According to DFT-r2SCAN, the (110) L10 MnGa surface (15.3-Å-thick slab) has a work function of 4.56 eV. According to DFT-PBE, the (11-20) surface of WMoSb2 (P-6m2) (7.1 Å film) has a work function of 4.31 eV. According to PBE+D3, the (10-10) surface of KBiS2 (R-3m) (6.0 Å film) has a work function of 2.68 eV. According to DFT-PBEsol, the (110) IrNiSi2 surface (Pmm2) (8.9-Å-thick slab) has a work function of 5.02 eV. According to DFT-PBE, the (11-20) surface of nickeline (NiAs) (P63/mmc) (3.6 Å film) has a work function of 4.61 eV. According to DFT-PBEsol, the (100) surface of WAs2 (C2/m) (15.8 Å film) has a work function of 4.64 eV. Experiment gives NiSi (Pnma) a work function of 4.82 eV. According to DFT-PBE, the (001) MnP-type NiSi surface (5.5-Å-thick slab) has a work function of 4.37 eV. According to DFT-PBE, a (10-10) film of Ta2C (≈8 Å thick, Ta → W substitution at the outermost Ta sites) has a work function of 4.04 eV. Measurements on MoN (phase not stated) find a work function of 5.33 eV (capacitor top electrode material). At the DFT-PBE level, the (11-20) WC-type MoN surface (P-6m2) (7.2-Å-thick slab) shows a work function of 4.31 eV. At the DFT-PBEsol level, a (110) film of IrV (thickness ≈ 8 Å) shows a work function of 4.91 eV. According to DFT-PBEsol, the (001) WMo2Si6 surface (C222) (13.2-Å-thick slab) has a work function of 4.28 eV. According to rev-vdW-DF2, the (100) Y2Pd2Pb surface (P4/mbm) (3.9-Å-thick slab) has a work function of 3.72 eV. According to revPBE, the (11-20) surface of MoRu (P-6m2) (6.8 Å film) has a work function of 4.08 eV. According to DFT-PBE, the (010) TiSi2-type TiGe2 surface (10.7-Å-thick slab) has a work function of 4.54 eV. According to DFT-PBEsol, the (11-20) VMoN2 surface (P-6m2) (8.5-Å-thick slab) has a work function of 4.38 eV. At the DFT (LDA) level, a (311) film of Sr (≈8 Å thick, Sr → Pb substitution at the outermost Sr sites) (remark: doubtful) shows a work function of 2.89 eV. At the DFT-PBE level, the (11-20) surface of Ag2CuAl (P3m1) (4.2 Å film) shows a work function of 4.48 eV. According to DFT (LDA), the (11-20) PtNiAl3 surface (P3m1) (6.2-Å-thick slab) has a work function of 4.84 eV. At the DFT (LDA) level, a sheet of ReSSe (remark: doubtful) shows a work function of 4.38 eV. In experiments on TiSi2 (Fddd), the work function is 3.95 eV. At the DFT-PBE level, the (001) C54 TiSi2 surface (Fddd) (8.6-Å-thick slab) shows a work function of 3.68 eV. According to SCAN, the (010) In2GaPSb2 surface (Imm2) (6.7-Å-thick slab) has a work function of 4.71 eV. According to AM05, the (0001) D019 Zr3Al surface (7.5-Å-thick slab) has a work function of 3.50 eV. At the DFT-PBE level, the (0001) χ-WCo3 surface (4.1-Å-thick slab) shows a work function of 4.99 eV. In the lab, Zr (hcp, P63/mmc) shows a work function of 4.1 eV (298.15 K). At the DFT-r2SCAN level, the (001) face-centered cubic Zr surface (4.5-Å-thick slab) shows a work function of 4.00 eV.